DFT results

With r2SCAN, we obtain for the Ca2Cu5Al5 (011) surface (space group Pmmm) (top layer 2 Cu, then CuAl3) a work function of 4.4 eV. Calculations on the V6CoGa (110) surface (space group Pm-3) (top layer 2 V, then 2 V and 2 V) with r2SCAN yield a work function of 3.9 eV. Calculations on the Mg2TiRh5B2 (210) surface (space group P4/mbm) (top layer RhB2 (out of Rh2B2), then Rh) with r2SCAN yield a work function of 4.7 eV. Calculations on the (001) surface of Ag3SbF12 (space group P-1) (ending in F over 2 F) with r2SCAN yield a work function of 8.4 eV. With r2SCAN, we obtain for the (100) surface of Heusler Au2ZrIn (space group Fm-3m) (ending in ZrIn over 2 Au) a work function of 3.8 eV. With r2SCAN, we obtain for the Ag2CuAsS4 (110) surface (space group I-4) (top layer S, then AgCu) a work function of 6.0 eV. Calculations on the SrPt3P (201) surface (space group P4/nmm) (top layer P, then Pt) with r2SCAN yield a work function of 4.2 eV. With r2SCAN, we obtain for the Sc4AgAl3 (001) surface (space group Pmmm) (top layer ScAl, then ScAl and ScAl) a work function of 3.8 eV. With r2SCAN, we obtain for the ScTi4N5 (011) surface (space group Immm) (top layer a half-occupied layer of N, then Ti, N, Ti, N and Sc) a work function of 3.5 eV. Calculations on the CmPt2 (111) surface (space group Fd-3m) (top layer a half-occupied layer of Cm, then 3 Pt) with r2SCAN yield a work function of 3.2 eV. With r2SCAN, we obtain for the Ge7Si9 (10-4) surface (space group P1) (top layer Ge3Si5, then Ge4Si4) a work function of 4.8 eV. Calculations on the ZrNi2Si2 (101) surface (space group I4/mmm) (top layer Zr, then Ni) with r2SCAN yield a work function of 3.2 eV. With r2SCAN, we obtain for the HoCu4Cd (100) surface (space group F-43m) (top layer a half-occupied layer of Ho, then 2 Cu) a work function of 3.1 eV. With r2SCAN, we obtain for the Zr3Al3C5 (10-10) surface (space group P63/mmc) (top layer 2 C (out of Zr2Al2C3), then Zr2Al2C (out of Zr2Al2C3) and Zr2Al2C4) a work function of 4.1 eV. With r2SCAN, we obtain for the Y2Sc4Ge3O2 (101) surface (space group I4/mmm) (top layer ScO, then Y) a work function of 2.8 eV. Calculations on the Y4IrTe2Se (001) surface (space group P2/m) (top layer 2 Y, then IrSe) with r2SCAN+rVV10 yield a work function of 3.4 eV. Calculations on the Ho3Mn3Ga2Si (11-20) surface (space group P-62m) (top layer Mn, then 2 Ho) with r2SCAN yield a work function of 3.0 eV. Calculations on the LaPtZn3 (001) surface (space group Cmcm) (top layer a half-occupied layer of Zn, then LaPtZn) with r2SCAN yield a work function of 4.0 eV. Calculations on the Nb3Se4 (21-30) surface (space group P63/m) (top layer a half-occupied layer of Se, then Nb, Se, Nb, Nb, Se, 2 Se, Se, Nb and Nb) with r2SCAN yield a work function of 4.5 eV. Calculations on the FeTi4S8 (20-1) surface (space group C2/m) (top layer 4 S, then 4 Ti) with r2SCAN yield a work function of 5.7 eV. Calculations on the (100) surface of Mo2N (space group Pbcn) (ending in 2 Mo over N) with r2SCAN yield a work function of 5.0 eV. In experiments on Mo2N (phase not stated), the work function is 5.33 eV. With r2SCAN, we obtain for the ThCr2Si2-type BaRu2As2 (103) surface (top layer Ru, then As) a work function of 3.7 eV. Calculations on the Ti5Ga2C3 (0001) surface (space group R-3m) (top layer Ti, then C) with r2SCAN yield a work function of 4.7 eV. With r2SCAN, we obtain for the Sr4Cu2Fe3O8Se2 (001) surface (space group I4/mmm) (top layer a half-occupied layer of Cu, then Se) a work function of 5.2 eV. With r2SCAN, we obtain for the type-I clathrate Ba4Au3Si20 (111) surface (top layer Si, then Ba and 3 Si) a work function of 3.6 eV. Calculations on the YCo4B4 (100) surface (space group P42/nmc) (top layer B, then a half-occupied layer of Co and YCo2B2) with r2SCAN yield a work function of 4.4 eV. With r2SCAN, we obtain for the HfGeTe (001) surface (space group P4/nmm) (top layer Te, then Hf) a work function of 4.7 eV. Calculations on the ErMn2Si2 (001) surface (space group I4/mmm) (top layer a half-occupied layer of Er, then Si) with r2SCAN yield a work function of 3.0 eV. Calculations on the Ba3CaIr2O9 (10-10) surface (space group P-3m1) (top layer a half-occupied layer of BaCaO, then 2 O) with r2SCAN yield a work function of 2.6 eV. Calculations on the (110) surface of rock-salt YbS (space group Fm-3m) (ending in half a plane of YbS over YbS) with r2SCAN yield a work function of 2.4 eV. With r2SCAN, we obtain for the ScZr2Cu3Al3 (131) surface (space group Amm2) (top layer 2 Cu, then ScZr) a work function of 4.0 eV. With r2SCAN, we obtain for the (110) surface of C15 Laves phase BaPd2 (space group Fd-3m) (ending in half a plane of Pd over BaPd) a work function of 3.0 eV.